DFT results

## the reaction TaI5* + AlI2* → TaI4* + AlI3* on Al-terminated Al3Ta(110)
harmonic transition-state theory on optB88-vdW//rev-vdW-DF2 results
remark: the same calculation in rev-vdW-DF2 missed its lab check on barriers
log₁₀(k1/s⁻¹), forward step, per site with θ = 1 for each adsorbed reactant, T = 200 °C: 13.0
log₁₀(k1/s⁻¹), forward step, per site with θ = 1 for each adsorbed reactant, T = 300 °C: 13.1
log₁₀(k1/s⁻¹), forward step, per site with θ = 1 for each adsorbed reactant, T = 400 °C: 13.1
log10 of the reverse rate constant in s⁻¹ at 300 °C, per site at unit coverages: -0.8

## Ru(PF3)2(ads) → Ru(PF3)(ads) + PF3(ads) on Ru(0001)
harmonic transition-state theory on optB88-vdW//rev-vdW-DF2 results
remark: the same calculation in rev-vdW-DF2 missed its lab check on barriers; an earlier saddle may be higher
log10(k1/s⁻¹), forward step, T = 200 °C: 8.8
log10(k1/s⁻¹), forward step, T = 300 °C: 9.4
log10(k1/s⁻¹), forward step, T = 400 °C: 9.9

## reaction Ir(acac)3* + H* → Ir(acac)2* + Hacac* on Ir(211), Hacac: acetylacetone (enol), acac: acetylacetonate
harmonic transition-state theory on rev-vdW-DF2 results
remark: this method missed its lab check on barriers; the path may rise further; only an estimate, as no saddle converged
log₁₀(k1/s⁻¹), forward step, per site with θ = 1 for each adsorbed reactant, T = 200 °C: -7.9
log₁₀(k1/s⁻¹), forward step, per site with θ = 1 for each adsorbed reactant, T = 300 °C: -4.0
log₁₀(k1/s⁻¹), forward step, per site with θ = 1 for each adsorbed reactant, T = 400 °C: -1.3
log10 of the reverse rate constant in s⁻¹ at 300 °C, per site at unit coverages: -28.2

## reaction AlH3I* + Cu* → AlH2I* + CuH* on Cu(111)
harmonic transition-state theory on r²SCAN+rVV10//rev-vdW-DF2 results
remark: the same calculation in rev-vdW-DF2 missed its lab check on barriers; a bond is so stretched that an adsorbate may be little more than its pieces
log₁₀(k1/s⁻¹), forward step, per site with θ = 1 for each adsorbed reactant, T = 200 °C: 11.3
log₁₀(k1/s⁻¹), forward step, per site with θ = 1 for each adsorbed reactant, T = 300 °C: 11.6
log₁₀(k1/s⁻¹), forward step, per site with θ = 1 for each adsorbed reactant, T = 400 °C: 11.9